Simulation summary

zinc-blende SiGe (110) surface, 3.9 Å film, hydrogen-capped | r²SCAN | electron affinity (EA) 2.70 eV